First-principles data

PET-MAD predicts that the (10-11) facet of Mg2Cu3Zn in R-3m has a transition-state energy for NH3 dissociation (MLIP energies and geometries) of 0.26 eV, a MLIP molecular adsorption energy of NH3 (MLIP-relaxed structures) of -0.87 eV and an E_ads(dissociated NH3, adjacent fragments, MLIP//MLIP) of -1.16 eV.

PET-MAD predicts that the (111) facet of NaAg2 in Fd-3m has a transition-state energy for NH3 dissociation (MLIP energies and geometries) of 0.69 eV, a MLIP molecular adsorption energy of NH3 (MLIP-relaxed structures) of -0.57 eV and an E_ads(dissociated NH3, adjacent fragments, MLIP//MLIP) of -0.10 eV.

PET-MAD gives the (111) facet of LiLaSnSb in P4/nmm a transition-state energy for NH3 dissociation (MLIP energies and geometries) of 0.10 eV, a MLIP molecular adsorption energy of NH3 (MLIP-relaxed structures) of -1.07 eV and an E_ads(dissociated NH3, adjacent fragments, MLIP//MLIP) of -0.69 eV.